We ran r2SCAN on RuRhPt2Al4 (space group P4mm) and found that its average DOS within approximately ±0.2 eV of the Fermi level is 0.272 states/eV per atom. We ran HSE06 on L21 YCu2In and found that its minimum optical phonon frequency ω_min at the Γ point (imaginary modes negative) is 107.5 cm⁻¹. We ran SevenNet-0 (machine-learned potential) on Ca4As2BrI (space group R-3m) and found that its volume is 30 A^3/atom. When Be3P2 (space group P6_3/mmc) is calculated with r2SCAN (remark: without LO-TO splitting), the highest phonon wavenumber at q = 0 (without LO–TO splitting) is 730 cm⁻¹.